Computed values

Within r2SCAN with HSE06 band edges, a lithium substitutional on beryllium in MgBeSe2 [I-42d] (growth conditions most conducive to defect formation) (remark: further charges may be stable) is found to have a defect formation energy of the +1 charge state for E_F at the valence band edge of 1.22 eV, a defect formation energy of the 0 charge state for E_F at the valence band edge of 0.99 eV and a defect formation energy of the -1 charge state for E_F at the valence band edge of 1.80 eV. Within r2SCAN+rVV10 with HSE06 band edges, a chlorine substitutional on sulfur in B1 strontium sulfide (growth conditions most conducive to defect formation) is found to have a defect formation energy of the +1 charge state for E_F at the valence band edge of -3.18 eV and a defect formation energy of the 0 charge state for E_F at the valence band edge of 0.22 eV. Within r2SCAN+rVV10 with HSE06 band edges, F vacancy in Sc2CF2 [P-3m1] (in the growth that favours it most) is found to have a defect formation energy of the +1 charge state for E_F at the valence band edge of -1.02 eV and a defect formation energy of the 0 charge state for E_F at the valence band edge of 0.82 eV. Within r2SCAN+rVV10 with HSE06 band edges, a single vacancy in black phosphorus (growth conditions most conducive to defect formation) is found to have a defect formation energy of the 0 charge state for E_F at the valence band edge of 1.75 eV, a defect formation energy of the -1 charge state for E_F at the valence band edge of 1.77 eV and a defect formation energy of the -2 charge state for E_F at the valence band edge of 2.99 eV. Selenium on the molybdenum site in 3R-molybdenum diselenide (growth conditions most conducive to defect formation) was studied in r2SCAN+rVV10 with HSE06 band edges, where its defect formation energy of the +2 charge state for E_F at the valence band edge equals 3.59 eV, its defect formation energy of the +1 charge state for E_F at the valence band edge equals 2.82 eV, its defect formation energy of the 0 charge state for E_F at the valence band edge equals 2.85 eV, its defect formation energy of the -1 charge state for E_F at the valence band edge equals 3.50 eV, its defect formation energy of the -2 charge state for E_F at the valence band edge equals 4.67 eV and its defect formation energy of the -3 charge state for E_F at the valence band edge equals 6.34 eV. A silicon substitutional on gallium in Sc3Ga5O12 [Ia-3d] (24d site (0.38, 0, 0.25), growth conditions most favorable to the defect) was studied in r2SCAN with HSE06 band edges (remark: further charges may be stable), where its defect formation energy of the +1 charge state for E_F at the valence band edge equals -4.05 eV and its defect formation energy of the 0 charge state for E_F at the valence band edge equals 0.92 eV. Copper on the gallium site in CuGaOS [P2_1/c] (growth conditions most conducive to defect formation) was studied in r2SCAN with HSE06 band edges (remark: further charges may be stable), where its defect formation energy of the -1 charge state for E_F at the valence band edge equals 1.55 eV and its defect formation energy of the -2 charge state for E_F at the valence band edge equals 2.92 eV. Within r2SCAN+rVV10 with HSE06 band edges, a tin substitutional on antimony in GeSb4S7 [P2_1/m] (2e site, x = 0.85, y = 0.25, z = 0.45, in the growth limit that most favours the defect) (remark: further charges may be stable) is found to have a defect formation energy of the +1 charge state for E_F at the valence band edge of 0.12 eV, a defect formation energy of the 0 charge state for E_F at the valence band edge of 0.70 eV and a defect formation energy of the -1 charge state for E_F at the valence band edge of 1.08 eV. Within r2SCAN with HSE06 band edges, a gallium substitutional on carbon in 4H-silicon carbide (2b position, (x, y, z) = (1/3, 2/3, 0.44), growth chemical potentials giving the defect its lowest E_form) (remark: further charges may be stable) is found to have a defect formation energy of the +3 charge state for E_F at the valence band edge of 3.85 eV, a defect formation energy of the +2 charge state for E_F at the valence band edge of 3.97 eV, a defect formation energy of the +1 charge state for E_F at the valence band edge of 4.70 eV, a defect formation energy of the 0 charge state for E_F at the valence band edge of 6.02 eV and a defect formation energy of the -1 charge state for E_F at the valence band edge of 7.83 eV. Within r2SCAN with HSE06 band edges, interstitial H in CuHg2AlS4 [I-4] (in the growth that favours it most) is found to have a defect formation energy of the +1 charge state for E_F at the valence band edge of 0.37 eV, a defect formation energy of the 0 charge state for E_F at the valence band edge of 1.70 eV and a defect formation energy of the -1 charge state for E_F at the valence band edge of 3.57 eV. A zirconium substitutional on scandium in B-type scandium oxide [C2/m] (4i site at (0.14, 0, 0.49), under the growth conditions most favorable for the defect) was studied in r2SCAN with HSE06 band edges (remark: further charges may be stable), where its defect formation energy of the +1 charge state for E_F at the valence band edge equals -4.08 eV, its defect formation energy of the 0 charge state for E_F at the valence band edge equals 0.48 eV and its defect formation energy of the -1 charge state for E_F at the valence band edge equals 6.22 eV. Sc vacancy in Sc2O2S [P63/mmc] (in the growth that favours it most) was studied in r2SCAN with HSE06 band edges, where its defect formation energy of the +1 charge state for E_F at the valence band edge equals 3.38 eV, its defect formation energy of the 0 charge state for E_F at the valence band edge equals 4.88 eV, its defect formation energy of the -1 charge state for E_F at the valence band edge equals 5.43 eV, its defect formation energy of the -2 charge state for E_F at the valence band edge equals 5.72 eV and its defect formation energy of the -3 charge state for E_F at the valence band edge equals 6.68 eV. H vacancy in C4H2Cl2N4O2 [C2/c] (site 8f at 0.1 0.07 0.01, in equilibrium with the phases into which the crystal would decompose) was studied in r2SCAN+rVV10 with HSE06 band edges, where its defect formation energy of the +1 charge state for E_F at the valence band edge equals 0.13 eV, its defect formation energy of the 0 charge state for E_F at the valence band edge equals 2.06 eV and its defect formation energy of the -1 charge state for E_F at the valence band edge equals 4.13 eV. Within r2SCAN with HSE06 band edges, nitrogen on the tungsten site in YWN3 [C2/c] (growth conditions most conducive to defect formation) is found to have a defect formation energy of the +2 charge state for E_F at the valence band edge of 4.98 eV, a defect formation energy of the 0 charge state for E_F at the valence band edge of 7.02 eV and a defect formation energy of the -1 charge state for E_F at the valence band edge of 8.25 eV. Within r2SCAN with HSE06 band edges, an interstitial hydrogen atom in CaY2S4 [Pnma] (growth conditions most conducive to defect formation) is found to have a defect formation energy of the +1 charge state for E_F at the valence band edge of -0.07 eV and a defect formation energy of the -1 charge state for E_F at the valence band edge of 3.74 eV. Within r2SCAN with HSE06 band edges, a germanium monovacancy in magnesium germanium nitride [I-42d] (assuming phase equilibrium with the bulk decomposition products) is found to have a defect formation energy of the +4 charge state for E_F at the valence band edge of 3.06 eV, a defect formation energy of the +3 charge state for E_F at the valence band edge of 3.41 eV, a defect formation energy of the +2 charge state for E_F at the valence band edge of 4.18 eV, a defect formation energy of the +1 charge state for E_F at the valence band edge of 5.58 eV, a defect formation energy of the 0 charge state for E_F at the valence band edge of 7.82 eV and a defect formation energy of the -1 charge state for E_F at the valence band edge of 10.43 eV. A fluorine substitutional on oxygen in ε-bismuth oxide (4c site at fractional coordinates (0.25, 0.25, 0.49), growth optimized for forming this defect) was studied in r2SCAN with HSE06 band edges, where its defect formation energy of the +1 charge state for E_F at the valence band edge equals -1.97 eV and its defect formation energy of the -1 charge state for E_F at the valence band edge equals 4.24 eV. Within r2SCAN+rVV10 with HSE06 band edges, a tin substitutional on antimony in antimony selenide [C2/m] (4i site at (0.11, 0, 0.45), under the growth conditions most favorable for the defect) is found to have a defect formation energy of the +1 charge state for E_F at the valence band edge of 0.30 eV and a defect formation energy of the -1 charge state for E_F at the valence band edge of 0.54 eV. La on Sr's site in Sr4Zr3TiO12 [P-1] (site 2i at 0.5 0.98 0.74, in the growth that favours it most) was studied in r2SCAN with HSE06 band edges (remark: further charges may be stable), where its defect formation energy of the +1 charge state for E_F at the valence band edge equals -3.50 eV. An arsenic substitutional on phosphorus in SrGe2P2 [P4_2mc] (growth conditions most conducive to defect formation) was studied in r2SCAN with HSE06 band edges, where its defect formation energy of the 0 charge state for E_F at the valence band edge equals 0.07 eV. Sb on Ge's site in Cs2GeCl6 [Fm-3m] (in the growth that favours it most) was studied in r2SCAN+rVV10 with HSE06 band edges, where its defect formation energy of the +1 charge state for E_F at the valence band edge equals -1.60 eV, its defect formation energy of the 0 charge state for E_F at the valence band edge equals 0.21 eV and its defect formation energy of the -1 charge state for E_F at the valence band edge equals 2.83 eV. Sulfur on the indium site in ScInS2 [R-3m] (growth conditions most conducive to defect formation) was studied in r2SCAN with HSE06 band edges (remark: further charges may be stable), where its defect formation energy of the +2 charge state for E_F at the valence band edge equals 2.99 eV and its defect formation energy of the +1 charge state for E_F at the valence band edge equals 2.29 eV. Within r2SCAN+rVV10 with HSE06 band edges, an aluminum substitutional on tin in MgBeSn2As4 [I-4] (Wyckoff 2d, x = 0, y = 0.5, z = 0.75, most favourable chemical potentials for this defect) is found to have a defect formation energy of the 0 charge state for E_F at the valence band edge of 0.95 eV and a defect formation energy of the -1 charge state for E_F at the valence band edge of 0.99 eV. Within r2SCAN with HSE06 band edges, molybdenum on the magnesium site in Mg3MoN4 [Pmn2_1] (4b lattice site, (x, y, z) = (0.25, 0.33, 0.5), host decomposition phases as chemical reservoirs) is found to have a defect formation energy of the -2 charge state for E_F at the valence band edge of 12.28 eV.